First-principles data

A (0001)-oriented surface of MgSeO3 (R-3) was studied in band alignment in G0W0 (on r²SCAN's bands), where its IP (G0W0) equals 7.43 eV and its EA (G0W0, most stable surface) equals 0.61 eV.
Within band alignment in G0W0 (on r²SCAN's bands), a (0001)-oriented surface of ThNF (R-3m) is found to have an IP (G0W0) of 4.92 eV and an EA (G0W0) of 1.09 eV.